DFT results

## near-interfacial V_O defect containing 2 added F atoms, a-Al2O3 on a-InGaZnO4, a-InGaZnO4 side of interface 2, d = 6.6 Å
r2SCAN meta-GGA results
remark: one site in one model; a lower structure may be missing; includes a wider rearrangement of the stack; not checked against measurements
E_bind (>0 if bound) with respect to 2 separate F_i at 6.3 Å inside a-InGaZnO4, EF at the a-InGaZnO4 conduction-band minimum: 1.86 eV